Computed values

[RPBE] single Sn adatom at a close-packed step of Ag(100) (remark: the same calculation in r2SCAN+rVV10 missed its lab check on metal adatoms): step-foot adsorption energy, E_ads = E(slab+atom) − E(slab) − E(atom) = -2.871 eV
[RPBE] isolated Sn(ads) at step B (triangular microfacet) of Ir(111) (remark: the same calculation in r2SCAN+rVV10 missed its lab check on metal adatoms): step-foot adsorption energy, E_ads = E(slab+atom) − E(slab) − E(atom) = -4.705 eV
[PBEsol] a single Ir adatom at a B step (with a triangular microfacet) of Re(0001) (remark: the same calculation in r2SCAN+rVV10 missed its lab check on metal adatoms): step-foot adsorption energy, E_ads = E(slab+atom) − E(slab) − E(atom) = -8.366 eV
[r²SCAN+rVV10] single Pt adatom at a close-packed step of V(110) (remark: this method missed its lab check on metal adatoms): step-foot adsorption energy, E_ads = E(slab+atom) − E(slab) − E(atom) = -7.615 eV
[PBEsol] isolated Hf(ads) at step B (triangular microfacet) of Rh(111) (remark: the same calculation in r2SCAN+rVV10 missed its lab check on metal adatoms): step-foot adsorption energy, E_ads = E(slab+atom) − E(slab) − E(atom) = -9.119 eV
[RPBE] isolated osmium adatom at a B step on Os(0001) (remark: the same calculation in r2SCAN+rVV10 missed its lab check on metal adatoms): step-foot adsorption energy, E_ads = E(slab+atom) − E(slab) − E(atom) = -6.429 eV
[r²SCAN+rVV10] single Mg adatom at a close-packed step of Nb(110) (remark: this method missed its lab check on metal adatoms; the slab's magnetism may be an artefact): step-foot adsorption energy, E_ads = E(slab+atom) − E(slab) − E(atom) = -2.591 eV